Computed values

GaSb [R$\bar{3}$m] was studied in PBEsol, where its N(E) within ~0.2 eV of E$_F$ equals 0.047 states/eV per atom. TaSe$_4$ [P4/mcc] was studied in PBEsol, where its N(E) within ~0.2 eV of E$_F$ equals 0.252 states/eV per atom, its Hill-averaged shear modulus G$_H$ equals 36.91 GPa, its isotropic Young's modulus in the Voigt–Reuss–Hill (VRH) scheme equals 90.57 GPa, its elastic stiffness c11 equals 121.8 GPa, its elastic stiffness c12 equals 29.46 GPa and its elastic stiffness c13 equals 13.90 GPa. Ti$_3$Co$_3$Ge$_2$Si [P$\bar{6}$] (under biaxial strain of -1.5% in the (10$\bar{1}$0) plane) was studied in PBE, where its N(E) within ~0.2 eV of E$_F$ equals 0.771 states/eV per atom, its near-E$_F$ spin polarization equals 8.87 %, its highest spin moment of any atom equals 0.244 μ_B, its E(ε) − E(0) equals 6.686 meV/atom and its mean in-plane normal stress in the tension-positive convention equals -4.753 GPa. Within LDA, MnNi3Al2 [P4/mmm] (-2.25% uniaxial strain along [100], other dimensions held) is found to have a N(E) within ~0.2 eV of E$_F$ of 0.582 states/eV per atom, a near-E$_F$ spin polarization of -20.91 % and a highest spin moment of any atom of 3.351 μ_B. Within SCAN, Co$_4$InBi [P$\bar{6}$m2] (remark: doubtful: the run may have ended in a false, metastable or unconverged electronic or spin state) is found to have a N(E) within ~0.2 eV of E$_F$ of 1.421 states/eV per atom, a near-E$_F$ spin polarization of -78.46 % and a highest spin moment of any atom of 1.760 μ_B. In$_3$P$_2$As [P$\bar{3}$m1] was studied in optB88-vdW, where its N(E) within ~0.2 eV of E$_F$ equals 0.498 states/eV per atom. Within r2SCAN, AgHgO [P4/mmm] (at 2.5 GPa) is found to have a N(E) within ~0.2 eV of E$_F$ of 0.388 states/eV per atom and a Fermi velocity averaged over the Fermi surface of 5.567 10⁵ m/s. BaGe [Cmcm] was studied in revPBE, where its N(E) within ~0.2 eV of E$_F$ equals 0.301 states/eV per atom and its Fermi velocity averaged over the Fermi surface equals 4.337 10⁵ m/s. WReTe4 [P-6m2] was studied in PBE, where its N(E) within ~0.2 eV of E$_F$ equals 0.597 states/eV per atom. Within LDA, Ni$_3$Hg$_2$Ga [P4/mmm] is found to have a N(E) within ~0.2 eV of E$_F$ of 0.570 states/eV per atom. SnSi$_3$ [C2] (at the lattice parameters of GeSi$_3$) was studied in PBE+SOC, where its N(E) within ~0.2 eV of E$_F$ equals 0.178 states/eV per atom. HfMoN$_2$ [P4/mmm] (at the lattice parameters of HfZrN$_2$) was studied in PBE, where its N(E) within ~0.2 eV of E$_F$ equals 0.744 states/eV per atom and its Fermi velocity averaged over the Fermi surface equals 4.276 10⁵ m/s. HfNb3Si4 [Pm] was studied in r2SCAN, where its N(E) within ~0.2 eV of E$_F$ equals 0.487 states/eV per atom. MnPtPdNi [Pmmm] was studied in PW91, where its N(E) within ~0.2 eV of E$_F$ equals 0.871 states/eV per atom, its Fermi velocity averaged over the Fermi surface equals 3.477 10⁵ m/s, its near-E$_F$ spin polarization equals -21.07 % and its highest spin moment of any atom equals 3.856 μ_B. In$_5$Bi$_3$ [R3m] (at the lattice parameters of Bi$_3$Sb$_5$) was studied in PBE+D3(BJ), where its N(E) within ~0.2 eV of E$_F$ equals 0.558 states/eV per atom. Within r2SCAN, Ba$_2$PbSnO$_6$ [P4/mmm] is found to have a N(E) within ~0.2 eV of E$_F$ of 0.193 states/eV per atom. CuO [P6$_3$mc] was studied in PBEsol, where its N(E) within ~0.2 eV of E$_F$ equals 1.117 states/eV per atom and its Fermi velocity averaged over the Fermi surface equals 2.399 10⁵ m/s. Within PBE, Mn$_2$NCl [P3m1] (↑↓↑↓ spin stacking of (11$\bar{2}$0) planes) is found to have a N(E) within ~0.2 eV of E$_F$ of 0.228 states/eV per atom, a highest spin moment of any atom of 3.583 μ_B and a total energy relative to the ferromagnetically initialized calculation of -126.2 meV per Mn atom. Within PBE, Mn$_3$S$_2$Se [I$\bar{4}$m2] (under biaxial strain of -1.2% in the (001) plane) (remark: not the ground state; doubtful) is found to have a N(E) within ~0.2 eV of E$_F$ of 0.315 states/eV per atom and a near-E$_F$ spin polarization of -29.32 %. Within PBE, CrTaS$_4$ [Cmmm] (ε_[010] = +1.5%, uniaxial) is found to have a N(E) within ~0.2 eV of E$_F$ of 0.381 states/eV per atom, a near-E$_F$ spin polarization of 53.41 % and a highest spin moment of any atom of 2.327 μ_B. A sheet of TiSe2 was studied in PBE, where its N(E) within ~0.2 eV of E$_F$ equals 0.302 states/eV per atom. MnGeN2 [P3m1] (-2% biaxial strain in the (0001) plane) was studied in PBEsol (remark: not the ground state), where its N(E) within ~0.2 eV of E$_F$ equals 0.478 states/eV per atom, its Fermi velocity averaged over the Fermi surface equals 2.640 10⁵ m/s, its near-E$_F$ spin polarization equals -49.56 % and its highest spin moment of any atom equals 2.113 μ_B. Experiment gives unstrained MnGeN2 (Pna21) an ordered moment of 3.5 μB (for Mn, 298 K). Within r2SCAN, NaAuTe [Cmcm] (at the lattice parameters of CuAuTe) is found to have a N(E) within ~0.2 eV of E$_F$ of 0.211 states/eV per atom. A 2D form of HfZrSe$_2$Te$_2$ (+1% uniaxial strain along the shortest lattice vector) was studied in PBE, where its N(E) within ~0.2 eV of E$_F$ equals 0.158 states/eV per atom, its E(ε) − E(0) equals 0.638 meV/atom and its σ$_{2D}$ (uniaxial, tensile positive) equals 0.421 N/m.